Simulation summary

[optB88-vdW on rev-vdW-DF2 geometries] pristine (111) facet of Ag, ordered monolayer of the amine C8H19N (R-NH2 → RNH2*, R = octyl), 4.63 molecules per square nanometre, with 1 in the computational cell (remark: this kind of calculation missed its lab check; such changes were mostly too negative; noisy by about 0.05 eV): WF shift vs. uncoated substrate = -2.47 eV
[r2SCAN+rVV10 on rev-vdW-DF2 geometries] pristine (111) facet of Rh, ordered monolayer of the phosphonic acid C11H26NO3P (R-PO(OH)2 → RPO3H* + ½ H2, R = 11-aminoundecyl), 4.02 molecules per square nanometre, with 1 in the computational cell (remark: this kind of calculation missed its lab check; such changes were mostly too negative): WF shift vs. uncoated substrate = -1.99 eV
[optB88-vdW on rev-vdW-DF2 geometries] pristine (111) facet of Pt, ordered monolayer of the phosphonic acid C11H25O3P (R-PO(OH)2 → RPO3H* + ½ H2, R = undecyl), 5 molecules per square nanometre, with 1 in the computational cell (remark: this kind of calculation missed its lab check; such changes were mostly too negative; noisy by about 0.05 eV; includes a rearrangement of the surface): WF shift vs. uncoated substrate = -2.23 eV
[rev-vdW-DF2] clean TiN(100) surface, ordered monolayer of the alkyne C8H6 (R-C≡CH → RCC* + ½ H2, R = phenyl), 3.2 molecules per square nanometre, with 2 in the computational cell (remark: this kind of calculation missed its lab check; such changes were mostly too negative): WF shift vs. uncoated substrate = 0.93 eV
[BEEF-vdW on rev-vdW-DF2 geometries] clean TiC(100) surface, ordered monolayer of the thiol C18H38S (R-SH → RS* + ½ H2, R = octadecyl), 3.57 molecules per square nanometre, with 1 in the computational cell (remark: this kind of calculation missed its lab check; such changes were mostly too negative): WF shift vs. uncoated substrate = -1.69 eV
[optB88-vdW on rev-vdW-DF2 geometries] clean rutile TiO2(110) slab, ordered monolayer of the sulfonic acid C4H10O3S (R-SO3H → RSO3* + H*, R = butyl, H* on a surface anion), 3.49 molecules per square nanometre, with 2 in the computational cell (remark: this kind of calculation missed its lab check; sensitive to the slab's thickness; such changes were mostly too negative): coating-induced vacuum level shift without band bending = -0.60 eV
[optB88-vdW on rev-vdW-DF2 geometries] uncoated wurtzite-phase ZnO (10-10), ordered monolayer of the sulfonic acid C18H38O3S (R-SO3H → RSO3* + H*, R = octadecyl, H* on a surface anion), 2.98 molecules per square nanometre, with 1 in the computational cell (remark: this kind of calculation missed its lab check; such changes were mostly too negative): coating-induced vacuum level shift without band bending = 0.03 eV
[rev-vdW-DF2] hydroxylated monoclinic ZrO2(-111) surface carrying 4.5 bridging OH per nm², ordered monolayer of the silanetriol C12H28O3Si (O-H* + R-Si(OH)3 → O-Si(OH)2R* + H2O, R = dodecyl), 4.51 molecules per square nanometre, with 2 in the computational cell (remark: this kind of calculation missed its lab check; such changes were mostly too negative; the silanes aren't cross-linked; includes a rearrangement of the surface): coating-induced vacuum level shift without band bending = 0.74 eV
[BEEF-vdW on rev-vdW-DF2 geometries] 4H-SiC(0001), with one OH on each top Si atom, ordered monolayer of the silanetriol C6H7F9O3Si (O-H* + R-Si(OH)3 → O-Si(OH)2R* + H2O, R = 1H,1H,2H,2H-perfluorohexyl), 2.44 molecules per nm², 1 per cell (remark: this kind of calculation missed its lab check; on the hexagonally stacked one of this polytype's two terraces; such changes were mostly too negative; the silanes aren't cross-linked; the uncoated slab has two close forms, which differ in work function): coating-induced vacuum level shift without band bending = 1.65 eV
[rev-vdW-DF2] clean NiAl(110) surface, ordered monolayer of C6H6O (R-OH → RO* + ½ H2, R = phenyl), 3.46 molecules per square nanometre, with 2 in the computational cell (remark: this kind of calculation missed its lab check; such changes were mostly too negative): WF shift vs. uncoated substrate = -1.16 eV
[BEEF-vdW on rev-vdW-DF2 geometries] pristine (111) facet of Ni, ordered monolayer of the thiol C10H5F17S (R-SH → RS* + ½ H2, R = 1H,1H,2H,2H-perfluorodecyl), 3.21 molecules per square nanometre, with 1 in the computational cell (remark: this kind of calculation missed its lab check; such changes were mostly too negative): WF shift vs. uncoated substrate = 0.12 eV
[r2SCAN+rVV10 on rev-vdW-DF2 geometries] pristine (0001) facet of Ru, ordered monolayer of the thiol C6H5F9S (R-SH → RS* + ½ H2, R = 1H,1H,2H,2H-perfluorohexyl), 2.65 molecules per square nanometre, with 1 in the computational cell (remark: this kind of calculation missed its lab check; such changes were mostly too negative): WF shift vs. uncoated substrate = -0.32 eV
[BEEF-vdW on rev-vdW-DF2 geometries] bare RuO2(110), ordered monolayer of the carboxylic acid C7H6O2 (R-COOH → RCOO* + H*, R = phenyl, H* on a surface anion), 2.55 molecules per nm², 1 per cell (remark: this kind of calculation missed its lab check; r2SCAN+rVV10's magnetism here may be an artefact; such changes were mostly too negative; without spin, though the layer may be magnetic): WF shift vs. uncoated substrate = -1.28 eV
[rev-vdW-DF2] pristine (110) facet of Ta, ordered monolayer of the thiol C11H24OS (R-SH → RS* + ½ H2, R = 11-hydroxyundecyl), 4.35 molecules per square nanometre, with 1 in the computational cell (remark: this kind of calculation missed its lab check; such changes were mostly too negative; its size may be too small, as electrons may leak into the layer): WF shift vs. uncoated substrate = -3.23 eV
[BEEF-vdW on rev-vdW-DF2 geometries] pristine (111) facet of Ir, ordered monolayer of the thiol C10H5F17S (R-SH → RS* + ½ H2, R = 1H,1H,2H,2H-perfluorodecyl), 2.24 molecules per square nanometre, with 1 in the computational cell (remark: this kind of calculation missed its lab check; such changes were mostly too negative): WF shift vs. uncoated substrate = -0.37 eV
[r2SCAN+rVV10 on rev-vdW-DF2 geometries] clean (001) surface of monoclinic HfO2, ordered monolayer of the phosphonic acid C7H9O3P (R-PO(OH)2 → RPO3H* + H*, R = benzyl, H* on a surface anion), 3.79 molecules per square nanometre, with 2 in the computational cell (remark: this kind of calculation missed its lab check; such changes were mostly too negative; the surface may rebuild to a lower form; includes a rearrangement of the surface): coating-induced vacuum level shift without band bending = -1.50 eV
[optB88-vdW on rev-vdW-DF2 geometries] clean ZrN(100) surface, ordered monolayer of the carboxylic acid C9H18O2 (R-COOH → RCOO* + ½ H2, R = octyl), 4.77 molecules per square nanometre, with 1 in the computational cell (remark: this kind of calculation missed its lab check; such changes were mostly too negative; noisy by about 0.05 eV): WF shift vs. uncoated substrate = 0.20 eV
[r2SCAN+rVV10 on rev-vdW-DF2 geometries] bare MgO(100), ordered monolayer of the thiol C6H6S (R-SH → RS* + H*, R = phenyl, H* on a surface anion), 3.25 molecules per nm², 2 per cell (remark: this kind of calculation missed its lab check; such changes were mostly too negative; protons moved, so the layer isn't quite the equation's product): coating-induced vacuum level shift without band bending = 0.58 eV
[rev-vdW-DF2] clean GaN(10-10) surface, ordered monolayer of the alcohol C4H10O (R-OH → RO* + H*, R = butyl, H* on a surface anion), 3.04 molecules per square nanometre, with 1 in the computational cell (remark: this kind of calculation missed its lab check; such changes were mostly too negative): coating-induced vacuum level shift without band bending = -0.36 eV
[r2SCAN+rVV10 on rev-vdW-DF2 geometries] hydroxyl-terminated α-Al2O3(0001) (bridging OH, 15.3 nm⁻²), ordered monolayer of the silanetriol C6H3F5O3Si (O-H* + R-Si(OH)3 → O-Si(OH)2R* + H2O, R = pentafluorophenyl), 2.56 molecules per square nanometre, with 1 in the computational cell (remark: this kind of calculation missed its lab check; such changes were mostly too negative; the silanes aren't cross-linked): coating-induced vacuum level shift without band bending = 2.16 eV
[rev-vdW-DF2] clean RuAl(110) surface, ordered monolayer of the alkyne C10H18 (R-C≡CH → RCC* + ½ H2, R = octyl), 5.32 molecules per square nanometre, with 2 in the computational cell (remark: this kind of calculation missed its lab check; r2SCAN+rVV10's magnetism here may be an artefact; such changes were mostly too negative): WF shift vs. uncoated substrate = -1.31 eV
[rev-vdW-DF2] bare Mo(110), ordered monolayer of the thiol C6HF5S (R-SH → RS* + ½ H2, R = pentafluorophenyl), 3.58 molecules per nm², 2 per cell (remark: this kind of calculation missed its lab check; such changes were mostly too negative): WF shift vs. uncoated substrate = 0.21 eV
[BEEF-vdW on rev-vdW-DF2 geometries] bare tetragonal SrTiO3(001), TiO2-ended, ordered monolayer of the phosphonic acid C10H6F17O3P (R-PO(OH)2 → RPO3H* + H*, R = 1H,1H,2H,2H-perfluorodecyl, H* on a surface anion), 1.65 molecules per square nanometre, with 1 in the computational cell (remark: this kind of calculation missed its lab check; such changes were mostly too negative): coating-induced vacuum level shift without band bending = -0.56 eV
[rev-vdW-DF2] pristine (110) facet of Cu, ordered monolayer of the amine C10H6F17N (R-NH2 → RNH2*, R = 1H,1H,2H,2H-perfluorodecyl), 3.19 molecules per square nanometre, with 2 in the computational cell (remark: this kind of calculation missed its lab check; such changes were mostly too negative; a thicker slab binds a little more weakly): WF shift vs. uncoated substrate = -1.10 eV